DFT results

| Formula | Space group | System | Theory | Remark | Result |
|---|---|---|---|---|---|
| Al₂LaPt₃ | Cmcm, orthorhombic | neutral La antisite on the Al site (La_Al), 24-atom cell | OFR2 | - | electronic DOS in a window of about ±0.4 eV centered on the Fermi energy 0.461 states/eV per atom |
| Au₃Y₄Zn | Pmm2, orthorhombic | neutral Zn self-interstitial (Znᵢ), 32-atom cell | r²SCAN | - | electronic DOS in a window of about ±0.4 eV centered on the Fermi energy 0.721 states/eV per atom |
| Ag₂Al₆Co₆Cu | Fmmm, orthorhombic | - | r²SCAN | - | electronic DOS in a window of about ±0.4 eV centered on the Fermi energy 0.577 states/eV per atom; spin polarization around the Fermi energy -50.03 %; highest spin magnetic moment among all atomic sites 1.477 μB |
| CoSb₂Y | P4/nmm, tetragonal | neutral Co vacancy (V_Co), 32-atom cell | HSE03 | - | electronic DOS in a window of about ±0.4 eV centered on the Fermi energy 0.338 states/eV per atom; spin polarization around the Fermi energy -22.07 %; net μ_spin per cell 11.91 μB; highest spin magnetic moment among all atomic sites 1.764 μB |
| AlB2-type manganese diboride | P6/mmm, hexagonal | In dopant on a Mn site (In_Mn), 1 in 8 | PBEsol | - | electronic DOS in a window of about ±0.4 eV centered on the Fermi energy 0.341 states/eV per atom; spin polarization around the Fermi energy 10.91 %; net μ_spin per cell 3.829 μB; highest spin magnetic moment among all atomic sites 2.423 μB |
| IrPd3Ge2Si2 | Pm | Bi substituting for Ge (site 1 of 2), 1 in 8 | PBEsol | - | electronic DOS in a window of about ±0.4 eV centered on the Fermi energy 0.274 states/eV per atom |
| Hf₃Se₆SnTe₂ | Cm, monoclinic | - | rVV10 | - | electronic DOS in a window of about ±0.4 eV centered on the Fermi energy 0.317 states/eV per atom |
| FePd₉Sn₂ | P4/mmm, tetragonal | - | LDA | - | electronic DOS in a window of about ±0.4 eV centered on the Fermi energy 0.732 states/eV per atom; spin polarization around the Fermi energy -20.32 %; highest spin magnetic moment among all atomic sites 3.249 μB |
| Ga3Al3N5Sb | P3m1 | O substituting for N (site 1 of 5), 20% O | LDA | - | electronic DOS in a window of about ±0.4 eV centered on the Fermi energy 0.099 states/eV per atom |
| ordered PtSe₁.₈Te₀.₂ | P3m1, trigonal | neutral Te self-interstitial (Teᵢ), 45-atom cell | rVV10 | - | electronic DOS in a window of about ±0.4 eV centered on the Fermi energy 0.305 states/eV per atom |
| GeMnZr | Pnma, orthorhombic | - | r²SCAN | - | electronic DOS in a window of about ±0.4 eV centered on the Fermi energy 0.535 states/eV per atom; spin polarization around the Fermi energy -39.40 %; highest spin magnetic moment among all atomic sites 3.214 μB |
| C₆Mn₂₃ | Fm3̄m, cubic | Al dopant on a Mn site (Al_Mn) (3-fold site), 1 in 23 | r²SCAN | doubtful: the cells may be in different spin or electronic states, so their differences needn't come from the stated change | electronic DOS in a window of about ±0.4 eV centered on the Fermi energy 0.725 states/eV per atom; spin polarization around the Fermi energy -1.06 %; net μ_spin per cell 9.362 μB |